Computed values

When a two-dimensional crystal of Sn2Ge2S3Se5 is calculated with TASK (remark: doubtful), the conduction band minimum below the vacuum level is 5.4 eV.
When an InAl4N5(100) slab in I-4 (7.1 Å slab) is calculated with PBEsol+D3, the conduction band minimum below the vacuum level is 5.2 eV.
When an In3Al2As4Sb(010) slab in Imm2 (8.5 Å slab) is calculated with HISS, the conduction band minimum below the vacuum level is 3.8 eV.
When a Na2PtS2(010) slab in Immm (9.9 Å slab) is calculated with HISS+SOC, the conduction band minimum below the vacuum level is 4.4 eV.